DFT results

[r2SCAN+U] BaAg₂MnV₂O₈ (P3̄) (remark: the magnetic order is undecided): largest atomic moment = 4.18 μB, magnetisation = 0.30 T, lead of parallel spins over the best other order = 0.0 meV per magnetic atom
[r²SCAN] Hf3Co8Ga (R3m) (remark: the magnetic order is undecided): largest atomic moment = 1.48 μB, magnetisation = 0.68 T, size of the spin polarisation at Fermi level = 57 %, lead of parallel spins over the best other order = 45 meV per magnetic atom
[r²SCAN] spinel CuV₂S₄: largest atomic moment = 1.47 μB, magnetisation = 0.29 T, size of the spin polarisation at Fermi level = 99 %, lead of parallel spins over the best other order = 13 meV per magnetic atom
[r²SCAN] Ni₁₂Pt₃Al (P4/mmm): largest atomic moment = 0.92 μB, magnetisation = 0.57 T, size of the spin polarisation at Fermi level = 68 %, lead of parallel spins over the best other order = 6.8 meV per magnetic atom